Calculated properties

Crystal	Symmetry	Theory	Result	experiment
YNb₃S₆	#193	r²SCAN	ε∞ 11.9; ionic contribution to the dielectric constant 2.73; RI 3.46; linear birefringence 0.973; reflectance in the transparent region below the gap 0.304; αe 37.9 Å³ per formula unit	-
PbB4O7	Pmn21	HSE	ε∞ 3.60; RI 1.90; linear birefringence 0.007; reflectance in the transparent region below the gap 0.096; αe 11.4 Å³ per formula unit	refractive index 1.935 (at 589 nm, higher of two listed indices)
theta-alumina	-	r²SCAN	ε∞ 2.97; ionic contribution to the dielectric constant 5.37; RI 1.72; linear birefringence 0.010; reflectance in the transparent region below the gap 0.071; αe 4.43 Å³ per formula unit	Al2O3 (amorphous): electronic permittivity 3.2; Al2O3 (corundum, R-3c): size of the birefringence 0.008 (single crystal, visible); Al2O3 (sapphire, R-3c): refractive index 1.76 (visible)
monoclinic Cu₂SiS₃	-	r²SCAN	ε∞ 7.90; ionic contribution to the dielectric constant 1.83; RI 2.81; linear birefringence 0.080; reflectance in the transparent region below the gap 0.226; αe 17.4 Å³ per formula unit	-